{"compound": "Zr2CN", "space_group": "C2/m", "method": "r2SCAN", "hyperbolic window width ΔE [eV]": 0.00, "chroma": 17, "CIELAB lightness": 54, "redness (a*)": 17, "CIELAB b*": 1, "minimum plasma frequency over polarization directions [eV]": 6.10}
{"compound": "RuVO4", "space_group": "Cmmm", "method": "r2SCAN", "hyperbolic window width ΔE [eV]": 0.00, "chroma": 10, "CIELAB lightness": 55, "redness (a*)": -8, "CIELAB b*": -6, "minimum plasma frequency over polarization directions [eV]": 3.09}
{"compound": "beryllium boride BeB4", "space_group": "I4/m", "method": "r2SCAN", "hyperbolic window width ΔE [eV]": 0.00, "chroma": 3, "CIELAB lightness": 94, "redness (a*)": 1, "CIELAB b*": 2, "minimum plasma frequency over polarization directions [eV]": 13.21}
{"compound": "CaAl", "space_group": "Cmcm", "method": "r2SCAN", "hyperbolic window width ΔE [eV]": 0.48, "chroma": 4, "CIELAB lightness": 82, "redness (a*)": 0.00, "CIELAB b*": 4, "minimum plasma frequency over polarization directions [eV]": 2.47}
{"compound": "ScCu3Al2", "space_group": "P63/mmc", "method": "r2SCAN", "hyperbolic window width ΔE [eV]": 0.10, "chroma": 2, "CIELAB lightness": 80, "redness (a*)": 1, "CIELAB b*": 1, "minimum plasma frequency over polarization directions [eV]": 2.65}
{"compound": "Ta4Ag7Al29 intermetallic", "space_group": "P4/mmm", "method": "r2SCAN", "hyperbolic window width ΔE [eV]": 0.00, "chroma": 4, "CIELAB lightness": 88, "redness (a*)": 0.00, "CIELAB b*": 4, "minimum plasma frequency over polarization directions [eV]": 3.19}
{"compound": "iridium germanide IrGe", "space_group": "Pnma", "method": "r2SCAN", "hyperbolic window width ΔE [eV]": 0.00, "chroma": 1, "CIELAB lightness": 73, "redness (a*)": 1, "CIELAB b*": -1, "minimum plasma frequency over polarization directions [eV]": 3.69}
{"compound": "yttrium germanide Y5Ge6", "space_group": "Cmmm", "method": "r2SCAN", "hyperbolic window width ΔE [eV]": 0.00, "chroma": 3, "CIELAB lightness": 73, "redness (a*)": 2, "CIELAB b*": -2, "minimum plasma frequency over polarization directions [eV]": 1.93}
{"compound": "PrPd2In", "space_group": "Fm-3m", "method": "r2SCAN+rVV10", "hyperbolic window width ΔE [eV]": 0.00, "chroma": 16, "CIELAB lightness": 67, "redness (a*)": 13, "CIELAB b*": 10, "minimum plasma frequency over polarization directions [eV]": 5.34}
{"compound": "indium tin bismuth antimonide InSn4Bi4Sb3", "space_group": "P3m1", "method": "r2SCAN+rVV10", "hyperbolic window width ΔE [eV]": 0.00, "chroma": 0.0, "CIELAB lightness": 94, "redness (a*)": 0.00, "CIELAB b*": 0.0, "minimum plasma frequency over polarization directions [eV]": 3.92}
{"compound": "MgPtSn", "space_group": "P63mc", "method": "r2SCAN", "hyperbolic window width ΔE [eV]": 0.00, "chroma": 3, "CIELAB lightness": 75, "redness (a*)": 1, "CIELAB b*": 2, "minimum plasma frequency over polarization directions [eV]": 6.49}
{"compound": "Lu6SeS4", "space_group": "C2/m", "method": "r2SCAN", "hyperbolic window width ΔE [eV]": 0.00, "chroma": 17, "CIELAB lightness": 81, "redness (a*)": -3, "CIELAB b*": 16, "minimum plasma frequency over polarization directions [eV]": 2.52}
{"compound": "Pt2GaAl2Ge", "space_group": "Pnma", "method": "r2SCAN", "hyperbolic window width ΔE [eV]": 0.00, "chroma": 32, "CIELAB lightness": 83, "redness (a*)": 5, "CIELAB b*": 32, "minimum plasma frequency over polarization directions [eV]": 5.62}
{"compound": "AgZnIn4 intermetallic", "space_group": "I422", "method": "r2SCAN", "hyperbolic window width ΔE [eV]": 0.00, "chroma": 0.0, "CIELAB lightness": 94, "redness (a*)": 0.00, "CIELAB b*": 0.0, "minimum plasma frequency over polarization directions [eV]": 7.94}
{"compound": "PtTe5", "space_group": "P-3m1", "method": "r2SCAN+rVV10", "hyperbolic window width ΔE [eV]": 0.00, "chroma": 2, "CIELAB lightness": 88, "redness (a*)": 1, "CIELAB b*": -1, "minimum plasma frequency over polarization directions [eV]": 2.24}
{"compound": "Lu2PtTe", "space_group": "R-3m", "method": "r2SCAN", "hyperbolic window width ΔE [eV]": 0.00, "chroma": 16, "CIELAB lightness": 62, "redness (a*)": 16, "CIELAB b*": 4, "minimum plasma frequency over polarization directions [eV]": 3.12}
{"compound": "Ti4ON4", "space_group": "I4/m", "method": "r2SCAN", "hyperbolic window width ΔE [eV]": 0.00, "chroma": 21, "CIELAB lightness": 52, "redness (a*)": 17, "CIELAB b*": -12, "minimum plasma frequency over polarization directions [eV]": 3.16}
{"compound": "Ca3Ta2N4", "space_group": "P-3m1", "method": "r2SCAN", "hyperbolic window width ΔE [eV]": 0.94, "chroma": 10, "CIELAB lightness": 69, "redness (a*)": 1, "CIELAB b*": 10, "minimum plasma frequency over polarization directions [eV]": 1.29}
{"compound": "Li6GeSbSe2", "space_group": "I4/mmm", "method": "r2SCAN", "hyperbolic window width ΔE [eV]": 2.01, "chroma": 20, "CIELAB lightness": 77, "redness (a*)": -1, "CIELAB b*": 20, "minimum plasma frequency over polarization directions [eV]": 0.93}
{"compound": "YMg3Pd4GeSb3", "space_group": "P-43m", "method": "r2SCAN+rVV10", "hyperbolic window width ΔE [eV]": 0.00, "chroma": 24, "CIELAB lightness": 53, "redness (a*)": 15, "CIELAB b*": -18, "minimum plasma frequency over polarization directions [eV]": 4.16}
{"compound": "strontium cobalt boride SrCo12B6", "space_group": "R-3m", "method": "r2SCAN", "hyperbolic window width ΔE [eV]": 0.00, "chroma": 3, "CIELAB lightness": 80, "redness (a*)": 0.00, "CIELAB b*": 3, "minimum plasma frequency over polarization directions [eV]": 2.15}
{"compound": "Rb3Au4", "space_group": "Cmcm", "method": "r2SCAN", "hyperbolic window width ΔE [eV]": 0.00, "chroma": 6, "CIELAB lightness": 69, "redness (a*)": -5, "CIELAB b*": 3, "minimum plasma frequency over polarization directions [eV]": 1.91}
{"compound": "CoNiSi4", "space_group": "R-3m", "method": "r2SCAN", "hyperbolic window width ΔE [eV]": 0.00, "chroma": 10, "CIELAB lightness": 66, "redness (a*)": -3, "CIELAB b*": -9, "minimum plasma frequency over polarization directions [eV]": 5.73}
{"compound": "TiWN2", "space_group": "P4/mmm", "method": "r2SCAN", "hyperbolic window width ΔE [eV]": 0.00, "chroma": 7, "CIELAB lightness": 95, "redness (a*)": -1, "CIELAB b*": 6, "minimum plasma frequency over polarization directions [eV]": 8.32}
{"compound": "Hf5C4Cl2", "space_group": "P-3m1", "method": "r2SCAN", "hyperbolic window width ΔE [eV]": 0.00, "chroma": 17, "CIELAB lightness": 57, "redness (a*)": 1, "CIELAB b*": -17, "minimum plasma frequency over polarization directions [eV]": 0.92}
{"compound": "strontium calcium silicide Sr2Ca3Si5", "space_group": "Cmcm", "method": "r2SCAN", "hyperbolic window width ΔE [eV]": 0.00, "chroma": 5, "CIELAB lightness": 69, "redness (a*)": -5, "CIELAB b*": -2, "minimum plasma frequency over polarization directions [eV]": 1.59}
{"compound": "DyHf3Ir2", "space_group": "Pmc21", "method": "r2SCAN", "hyperbolic window width ΔE [eV]": 0.00, "chroma": 4, "CIELAB lightness": 74, "redness (a*)": -2, "CIELAB b*": 4, "minimum plasma frequency over polarization directions [eV]": 2.24}
{"compound": "Rb3AgAu3 intermetallic", "space_group": "Cmcm", "method": "r2SCAN", "hyperbolic window width ΔE [eV]": 0.21, "chroma": 5, "CIELAB lightness": 66, "redness (a*)": 5, "CIELAB b*": 1, "minimum plasma frequency over polarization directions [eV]": 2.03}
{"compound": "AlTa7N8", "space_group": "Fm-3m", "method": "r2SCAN", "hyperbolic window width ΔE [eV]": 0.00, "chroma": 6, "CIELAB lightness": 92, "redness (a*)": 0.00, "CIELAB b*": 6, "intermediate-to-maximum principal plasma frequency ratio": 1}
{"compound": "titanium vanadium carbide TiVC", "space_group": "I-42d", "method": "r2SCAN", "hyperbolic window width ΔE [eV]": 0.00, "chroma": 3, "CIELAB lightness": 77, "redness (a*)": 0.00, "CIELAB b*": 3, "minimum plasma frequency over polarization directions [eV]": 2.51}
{"compound": "NbTeS4", "space_group": "P2_1/c", "method": "r2SCAN", "hyperbolic window width ΔE [eV]": 1.77, "chroma": 14, "CIELAB lightness": 58, "redness (a*)": 13, "CIELAB b*": 4, "minimum plasma frequency over polarization directions [eV]": 0.42}
{"compound": "indium tin antimonide InSnSb9", "space_group": "R3m", "method": "r2SCAN+rVV10", "hyperbolic window width ΔE [eV]": 0.00, "chroma": 1, "CIELAB lightness": 92, "redness (a*)": -1, "CIELAB b*": -1, "minimum plasma frequency over polarization directions [eV]": 2.11}